{"formula": "Sr2InTaO6", "sg": "Fm-3m", "case": "CB electrons", "xc": "HSE06 + SOC", "Seebeck coefficient at 600 K (doping 1e+18 per cm³) [μV/K]": -804, "Seebeck coefficient at 600 K (doping 1e+19 per cm³) [μV/K]": -606, "Seebeck coefficient at 600 K (doping 1e+20 per cm³) [μV/K]": -409, "Seebeck coefficient at 600 K (doping 1e+21 per cm³) [μV/K]": -222}
{"formula": "ordered Mg0.5Cd0.5Se", "sg": "P-4m2", "case": "CB electrons", "xc": "HSE06 + SOC", "Seebeck coefficient at 600 K (doping 1e+18 per cm³) [μV/K]": -358, "Seebeck coefficient at 600 K (doping 1e+19 per cm³) [μV/K]": -174, "Seebeck coefficient at 600 K (doping 1e+20 per cm³) [μV/K]": -53}
{"formula": "Ba(OH)2·3H2O", "sg": "Pnma", "case": "CB electrons", "xc": "r2SCAN + SOC", "Seebeck coefficient at 600 K (doping 1e+18 per cm³) [μV/K]": -484, "Seebeck coefficient at 600 K (doping 1e+19 per cm³) [μV/K]": -289, "Seebeck coefficient at 600 K (doping 1e+20 per cm³) [μV/K]": -118}
{"formula": "NdPdAs", "sg": "P63/mmc", "case": "CB electrons", "xc": "HSE06 hybrid DFT", "Seebeck coefficient at 600 K (doping 1e+18 per cm³) [μV/K]": -14, "Seebeck coefficient at 600 K (doping 1e+19 per cm³) [μV/K]": -14, "Seebeck coefficient at 600 K (doping 1e+20 per cm³) [μV/K]": -18, "Seebeck coefficient at 600 K (doping 1e+21 per cm³) [μV/K]": -42}
{"formula": "triclinic Na4P4O12·4H2O", "case": "CB electrons", "xc": "r2SCAN + SOC", "Seebeck coefficient at 600 K (doping 1e+18 per cm³) [μV/K]": -505, "Seebeck coefficient at 600 K (doping 1e+19 per cm³) [μV/K]": -309, "Seebeck coefficient at 600 K (doping 1e+20 per cm³) [μV/K]": -132}
{"formula": "Bi2O2(SO3)", "sg": "P1", "case": "holes", "xc": "r2SCAN + SOC", "Seebeck coefficient at 600 K (doping 1e+18 per cm³) [μV/K]": 617, "Seebeck coefficient at 600 K (doping 1e+19 per cm³) [μV/K]": 419, "Seebeck coefficient at 600 K (doping 1e+20 per cm³) [μV/K]": 229, "Seebeck coefficient at 600 K (doping 1e+21 per cm³) [μV/K]": 89}
{"formula": "ordered Mg0.75Zn0.25O", "sg": "R-3m", "case": "CB electrons", "xc": "HSE06 + SOC", "Seebeck coefficient at 600 K (doping 1e+18 per cm³) [μV/K]": -453, "Seebeck coefficient at 600 K (doping 1e+19 per cm³) [μV/K]": -259, "Seebeck coefficient at 600 K (doping 1e+20 per cm³) [μV/K]": -97}
{"formula": "Bi14O16(SeO4)5", "sg": "C2", "case": "electrons", "xc": "HSE06 hybrid DFT", "Seebeck coefficient at 600 K (doping 1e+18 per cm³) [μV/K]": -567, "Seebeck coefficient at 600 K (doping 1e+19 per cm³) [μV/K]": -370, "Seebeck coefficient at 600 K (doping 1e+20 per cm³) [μV/K]": -180, "Seebeck coefficient at 600 K (doping 1e+21 per cm³) [μV/K]": -31}
{"formula": "Ba6TeSe3S2", "sg": "C2/m", "case": "CB electrons", "xc": "r2SCAN + SOC", "Seebeck coefficient at 600 K (doping 1e+18 per cm³) [μV/K]": -588, "Seebeck coefficient at 600 K (doping 1e+19 per cm³) [μV/K]": -391, "Seebeck coefficient at 600 K (doping 1e+20 per cm³) [μV/K]": -201, "Seebeck coefficient at 600 K (doping 1e+21 per cm³) [μV/K]": -60}
{"formula": "C15 Laves phase BaPd2", "sg": "Fd-3m", "case": "CB electrons", "xc": "HSE06 + SOC", "Seebeck coefficient at 600 K (doping 1e+18 per cm³) [μV/K]": -41, "Seebeck coefficient at 600 K (doping 1e+19 per cm³) [μV/K]": -41, "Seebeck coefficient at 600 K (doping 1e+20 per cm³) [μV/K]": -44, "Seebeck coefficient at 600 K (doping 1e+21 per cm³) [μV/K]": -54}
{"formula": "LuOBr (lutetium oxybromide)", "sg": "P4/nmm", "case": "hole transport", "xc": "r2SCAN + SOC", "Seebeck coefficient at 600 K (doping 1e+18 per cm³) [μV/K]": 693, "Seebeck coefficient at 600 K (doping 1e+19 per cm³) [μV/K]": 495, "Seebeck coefficient at 600 K (doping 1e+20 per cm³) [μV/K]": 302, "Seebeck coefficient at 600 K (doping 1e+21 per cm³) [μV/K]": 132}
{"formula": "Y3InO6", "sg": "R-3", "case": "CB electrons", "xc": "r2SCAN + SOC", "Seebeck coefficient at 600 K (doping 1e+18 per cm³) [μV/K]": -487, "Seebeck coefficient at 600 K (doping 1e+19 per cm³) [μV/K]": -292, "Seebeck coefficient at 600 K (doping 1e+20 per cm³) [μV/K]": -120}